We ran DFT-PBE on a (010)-oriented surface of sinoite (disilicon dinitride oxide) (11.1 Å film) and found that its surface energy is 2.0 J m-2.
We ran DFT-HSE06 on a (11-20)-oriented surface of rhombohedral Al2NP [#160] (8.7 Å film) and found that its calculated electronic band gap is 1.5 eV.
When neutral interstitial nitrogen (N(i)) in tetragonal ordered Hf0.25Zr0.25Ti0.5N [#119] (32-atom cell) is calculated with DFT-PBEsol, the near-Fermi-level density of states (DOS, window half-width ≈ 0.4 eV) is 0.360 states/eV per atom.
We ran HSE06@PBE on neutral hydrogen in an interstitial position (H(i)) in rooseveltite (bismuth arsenate) (24-atom cell) (remark: doubtful) and found that its calculated widest DOS gap near the Fermi level EF is 1.886 eV.
When a neutral titanium-on-platinum antisite (TiPt) (next to 3 Ge, 1 Si and 4 Ti) in rhombohedral ordered TiPtGe0.5Si0.5 [#160] (24-atom cell, from the pure elements) is calculated with DFT-PBEsol, the formation enthalpy is 4.7 eV.
We ran SevenNet-l3i5 (machine-learned potential) on rhombohedral ordered In0.5Ga0.5P0.25Sb0.75 [#160] and found that its compression modulus is 37 GPa.
We ran DFT-PBE on a (010)-oriented surface of monoclinic copper germanium sulfide (17.0 Å film) and found that its average nearest-neighbor distance is 2.263 Å, its height difference between the highest and lowest nuclei in the film is 15.53 Å and its shortest interatomic contact is 2.210 Å.
When a neutral vacancy on the titanium sublattice (VTi) in tetragonal ordered Zr0.2Ti0.8N [#87] (30-atom cell, from the pure elements) is calculated with DFT (LDA) (remark: doubtful: it includes the strain energy of another functional's geometry), the formation enthalpy is 3.7 eV.
When tetragonal ordered HfSn0.5Si0.5O4 [#119] is calculated with HSE06@PBE, the calculated electronic band gap is 5.3 eV.
We ran SevenNet-l3i5 (machine-learned potential) on a (110)-oriented surface of cubic mercury telluride [#216] (14.0 Å film) and found that its surface energy is 0.1 J m-2.
When a 2D sheet of hexagonal boron arsenide [#194] (2 layers) is calculated with DFT (LDA), the conduction band minimum below the vacuum level is 5.0 eV.
When a neutral phosphorus-on-arsenic antisite (PAs) (site 3 of 4) in monoclinic AlGa5P2As4 [#6] (24-atom cell, from the pure elements) is calculated with SevenNet-0+D3(BJ) (machine-learned potential), the formation enthalpy is -0.2 eV.
When monoclinic ordered InAs0.75P0.25 [#8] is calculated with GFN1-xTB (tight binding), the ΔH_mix relative to InP (P63mc) and InAs (P63mc) is -16.53 meV atom⁻¹.
We ran DFT-PBEsol on Ga substituting for Cd in Li2AuCd [Fm-3m] (1 in 8) and found that its near-Fermi-level density of states (DOS, window half-width ≈ 0.4 eV) is 0.292 states/eV per atom.
When In substituting for Si (site 3 of 3) in Sn2Si3CGe4 [Imm2] (1 in 9) is calculated with DFT-PBE, the near-Fermi-level density of states (DOS, window half-width ≈ 0.4 eV) is 0.180 states/eV per atom.
When lead on the gallium site (PbGa) (site 3 of 5) in trigonal AlGa5P4As2 [#156] (1 in 15) is calculated with DFT-PBE (remark: doubtful), the substitution energy is 1.5 eV.
We ran SevenNet-0 (machine-learned potential) on trigonal In2AgNiPd [#156] and found that its compression modulus is 93 GPa.
When monoclinic Ga2AlTl3Se5Te [#8] is calculated with revPBE+D3(BJ), the calculated electronic band gap is 0.4 eV.
When a (101)-oriented surface of tetragonal PtSi4 [#125] (5.4 Å film) is calculated with BLYP (remark: doubtful: it includes the strain energy of another functional's geometry), the surface energy is 0.2 J m-2.
When monoclinic NbSbO5 [#9] is calculated with PBE0@PBE, the calculated widest DOS gap near the Fermi level EF is 4.517 eV and the calculated energy gap between occupied and unoccupied states is 4.517 eV.
We ran DFT-PBEsol on Si3GeN4O2 [P1] and found that its mean Si–neighbor distance (4 nearest neighbors) is 1.707 Å.
We ran DFT-PBEsol on a (11-20)-oriented surface of rhombohedral CrTiC2 [#166] (8.8 Å film) (remark: doubtful) and found that its near-Fermi-level density of states (DOS, window half-width ≈ 0.2 eV) is 0.454 states/eV per atom.
We ran DFT-PBEsol on a neutral vacancy on the sulfur sublattice (VS) (next to 2 Hf and 1 Ti) in a sheet of ordered Hf0.5Zr0.25Ti0.25S2 (36-atom cell, from the pure elements) (remark: doubtful) and found that its formation enthalpy is 2.6 eV.
We ran PBE+U+D3(BJ) on zinc-blende ZnS [#216] and found that its highest phonon frequency at q = 0 for the cell used in the calculation is 324.7 cm⁻¹.